Simulation summary

GGA-PBEsol run on CdMg₂S₂Se (R3m) finished: single-crystal elastic constant C13 = 38.54 GPa, single-crystal elastic constant C33 = 86.48 GPa, single-crystal elastic constant C44 = 14.30 GPa, ν_VRH = 0.363, aggregate compressional wave velocity VP = 4.706 km s⁻¹, polycrystalline transverse sound velocity = 2.183 km s⁻¹
GGA-PBEsol run on KN₃ (R3̄m) finished: single-crystal elastic constant C13 = 16.30 GPa, single-crystal elastic constant C33 = 50.77 GPa, single-crystal elastic constant C44 = 2.91 GPa, ν_VRH = 0.380, aggregate compressional wave velocity VP = 3.829 km s⁻¹, polycrystalline transverse sound velocity = 1.686 km s⁻¹
HSE run on MoAgNi₂ (I4̄m2) finished: single-crystal elastic constant C13 = 158.3 GPa, single-crystal elastic constant C33 = 290.2 GPa, single-crystal elastic constant C44 = 65.35 GPa, ν_VRH = 0.387
GGA-PBEsol run on BaGaAlS₄ (P4/nbm) finished: single-crystal elastic constant C13 = 17.27 GPa, single-crystal elastic constant C33 = 98.66 GPa, single-crystal elastic constant C44 = 16.69 GPa, ν_VRH = 0.270, aggregate compressional wave velocity VP = 4.178 km s⁻¹, polycrystalline transverse sound velocity = 2.347 km s⁻¹
HSE run on La₂PdCu (P4/mmm) finished: single-crystal elastic constant C13 = 43.34 GPa, single-crystal elastic constant C33 = 93.38 GPa, single-crystal elastic constant C44 = 11.89 GPa, ν_VRH = 0.369, aggregate compressional wave velocity VP = 3.340 km s⁻¹, polycrystalline transverse sound velocity = 1.523 km s⁻¹
GGA-PBEsol run on Ca₂AuO₂I (R3̄m) finished: single-crystal elastic constant C13 = 32.38 GPa, single-crystal elastic constant C33 = 106.2 GPa, single-crystal elastic constant C44 = 16.33 GPa, ν_VRH = 0.325, aggregate compressional wave velocity VP = 3.929 km s⁻¹, polycrystalline transverse sound velocity = 1.999 km s⁻¹
GGA-PBEsol run on TaSnSe2 (P-6m2) finished: single-crystal elastic constant C13 = 25.95 GPa, single-crystal elastic constant C33 = 168.1 GPa, single-crystal elastic constant C44 = 5.37 GPa, ν_VRH = 0.347
rev-vdW-DF2 run on ordered InSe₀.₅S₀.₅ (R3m) finished: single-crystal elastic constant C13 = 12.48 GPa, single-crystal elastic constant C33 = 32.04 GPa, single-crystal elastic constant C44 = 10.13 GPa, ν_VRH = 0.261
GGA-PBEsol run on CaPtN (P4/mmm) finished: single-crystal elastic constant C13 = 57.95 GPa, single-crystal elastic constant C33 = 642.1 GPa, single-crystal elastic constant C44 = 31.85 GPa, free-carrier plasma energy averaged over all directions = 5.658 eV, unscreened plasma energy in the basal plane = 1.992 eV, unscreened plasma frequency along c = 9.386 eV
HSE run on ordered Mg₀.₇₅Cd₀.₂₅S₀.₂₅Te₀.₇₅ (R3m) finished: single-crystal elastic constant C13 = 27.26 GPa, single-crystal elastic constant C33 = 65.63 GPa, single-crystal elastic constant C44 = 13.14 GPa, ν_VRH = 0.339, aggregate compressional wave velocity VP = 3.923 km s⁻¹, polycrystalline transverse sound velocity = 1.938 km s⁻¹
GGA-PBEsol run on HfZrMoAu (P4mm) finished: single-crystal elastic constant C13 = 123.6 GPa, single-crystal elastic constant C33 = 199.0 GPa, single-crystal elastic constant C44 = 46.96 GPa, free-carrier plasma energy averaged over all directions = 4.795 eV, unscreened plasma energy in the basal plane = 4.748 eV, unscreened plasma frequency along c = 4.887 eV
BEEF-vdW run on Ti₃Si₄C₇ (R3m) finished: single-crystal elastic constant C13 = 85.36 GPa, single-crystal elastic constant C33 = 389.4 GPa, single-crystal elastic constant C44 = 27.91 GPa, ν_VRH = 0.325
HSE run on Ta₂MoNi (P4/mmm) finished: single-crystal elastic constant C13 = 137.0 GPa, single-crystal elastic constant C33 = 383.2 GPa, single-crystal elastic constant C44 = 50.30 GPa, ν_VRH = 0.362, aggregate compressional wave velocity VP = 4.819 km s⁻¹, polycrystalline transverse sound velocity = 2.243 km s⁻¹
GGA-PBEsol run on AuAlSe2 (R-3m) finished: single-crystal elastic constant C13 = 44.06 GPa, single-crystal elastic constant C33 = 281.5 GPa, single-crystal elastic constant C44 = 7.11 GPa, ν_VRH = 0.362
rVV10 run on HgAlSI (P3m1) finished: single-crystal elastic constant C13 = 8.06 GPa, single-crystal elastic constant C33 = 29.34 GPa, single-crystal elastic constant C44 = 4.92 GPa, ν_VRH = 0.290, aggregate compressional wave velocity VP = 2.722 km s⁻¹, polycrystalline transverse sound velocity = 1.481 km s⁻¹
GGA-PBEsol run on ZnLaAg2 (R-3m) finished: single-crystal elastic constant C13 = 49.85 GPa, single-crystal elastic constant C33 = 82.24 GPa, single-crystal elastic constant C44 = 25.19 GPa, ν_VRH = 0.339, aggregate compressional wave velocity VP = 3.611 km s⁻¹, polycrystalline transverse sound velocity = 1.782 km s⁻¹
GGA-PBEsol run on Sr₃S₂Se (P3̄m1) finished: single-crystal elastic constant C13 = 34.11 GPa, single-crystal elastic constant C33 = 83.03 GPa, single-crystal elastic constant C44 = 41.39 GPa, ν_VRH = 0.234, aggregate compressional wave velocity VP = 4.805 km s⁻¹, polycrystalline transverse sound velocity = 2.833 km s⁻¹
HSE run on HfRh₂Cu (P4/mmm) finished: single-crystal elastic constant C13 = 167.5 GPa, single-crystal elastic constant C33 = 294.4 GPa, single-crystal elastic constant C44 = 111.2 GPa, ν_VRH = 0.303, aggregate compressional wave velocity VP = 5.063 km s⁻¹, polycrystalline transverse sound velocity = 2.692 km s⁻¹
GGA-PBEsol run on Al₆P₅As (P3m1) finished: single-crystal elastic constant C13 = 45.68 GPa, single-crystal elastic constant C33 = 161.4 GPa, single-crystal elastic constant C44 = 39.13 GPa, ν_VRH = 0.276, calculated Vickers hardness (empirical relation) = 6.706 GPa, aggregate compressional wave velocity VP = 7.441 km s⁻¹
GGA-PBEsol run on YNiGa2 (R-3m) finished: single-crystal elastic constant C13 = 57.12 GPa, single-crystal elastic constant C33 = 136.9 GPa, single-crystal elastic constant C44 = 58.93 GPa, free-carrier plasma energy averaged over all directions = 4.556 eV, unscreened plasma energy in the basal plane = 5.193 eV, unscreened plasma frequency along c = 2.889 eV
GGA-PBEsol run on Mg₃Zn₄Te₇ (R3m) finished: single-crystal elastic constant C13 = 27.32 GPa, single-crystal elastic constant C33 = 78.87 GPa, single-crystal elastic constant C44 = 12.82 GPa, ν_VRH = 0.329, aggregate compressional wave velocity VP = 3.674 km s⁻¹, polycrystalline transverse sound velocity = 1.854 km s⁻¹
LDA run on Zn₂GaPN₄ (I4̄) finished: single-crystal elastic constant C13 = 165.0 GPa, single-crystal elastic constant C33 = 292.8 GPa, single-crystal elastic constant C44 = 152.0 GPa, ν_VRH = 0.276, aggregate compressional wave velocity VP = 7.822 km s⁻¹, polycrystalline transverse sound velocity = 4.354 km s⁻¹
GGA-PBEsol run on Ca3BSbO3 (P63/mmc) finished: single-crystal elastic constant C13 = 28.64 GPa, single-crystal elastic constant C33 = 103.1 GPa, single-crystal elastic constant C44 = 35.44 GPa, ν_VRH = 0.227, aggregate compressional wave velocity VP = 5.940 km s⁻¹, polycrystalline transverse sound velocity = 3.530 km s⁻¹
HSE run on LaTi₂Zn (P4mm) finished: single-crystal elastic constant C13 = 67.86 GPa, single-crystal elastic constant C33 = 115.4 GPa, single-crystal elastic constant C44 = 53.05 GPa, ν_VRH = 0.263, aggregate compressional wave velocity VP = 4.730 km s⁻¹, polycrystalline transverse sound velocity = 2.681 km s⁻¹
GGA-PBEsol run on MgPb₂S₂Se (I4/mmm) finished: single-crystal elastic constant C13 = 21.48 GPa, single-crystal elastic constant C33 = 121.0 GPa, single-crystal elastic constant C44 = 6.79 GPa, ν_VRH = 0.332
GGA-PBEsol run on Cs₂K₂BeAs₂ (R3̄m) finished: single-crystal elastic constant C13 = 8.30 GPa, single-crystal elastic constant C33 = 34.76 GPa, single-crystal elastic constant C44 = 2.41 GPa, ν_VRH = 0.351
GGA-PBEsol run on Lu₂Ga (I4/mmm) finished: single-crystal elastic constant C13 = 49.33 GPa, single-crystal elastic constant C33 = 103.5 GPa, single-crystal elastic constant C44 = 62.47 GPa, free-carrier plasma energy averaged over all directions = 3.501 eV, unscreened plasma energy in the basal plane = 3.986 eV, unscreened plasma frequency along c = 2.233 eV
HSE run on CaAg₂Ge (R3̄m) finished: single-crystal elastic constant C13 = 24.57 GPa, single-crystal elastic constant C33 = 37.70 GPa, single-crystal elastic constant C44 = 14.29 GPa, ν_VRH = 0.303, aggregate compressional wave velocity VP = 3.340 km s⁻¹, polycrystalline transverse sound velocity = 1.774 km s⁻¹
GGA-PBEsol run on Ca₂MgS₃ (P3̄m1) finished: single-crystal elastic constant C13 = 41.25 GPa, single-crystal elastic constant C33 = 118.7 GPa, single-crystal elastic constant C44 = 47.86 GPa, ν_VRH = 0.237, aggregate compressional wave velocity VP = 6.769 km s⁻¹, polycrystalline transverse sound velocity = 3.974 km s⁻¹
GGA-PBEsol run on CaRuNiO₆ (P312) finished: single-crystal elastic constant C13 = 71.41 GPa, single-crystal elastic constant C33 = 114.8 GPa, single-crystal elastic constant C44 = 39.11 GPa, largest local spin magnetic moment μ_spin = 0.936 μ_B, ν_VRH = 0.334, aggregate compressional wave velocity VP = 5.995 km s⁻¹
LDA run on MgYSn2 (P4/mmm) finished: single-crystal elastic constant C13 = 48.21 GPa, single-crystal elastic constant C33 = 119.0 GPa, single-crystal elastic constant C44 = 31.72 GPa, ν_VRH = 0.314, aggregate compressional wave velocity VP = 4.067 km s⁻¹, polycrystalline transverse sound velocity = 2.117 km s⁻¹
GGA-PBEsol run on Na2LiAlI4 (I4/mmm) finished: single-crystal elastic constant C13 = 7.95 GPa, single-crystal elastic constant C33 = 42.72 GPa, single-crystal elastic constant C44 = 6.40 GPa, ν_VRH = 0.281, aggregate compressional wave velocity VP = 2.855 km s⁻¹, polycrystalline transverse sound velocity = 1.574 km s⁻¹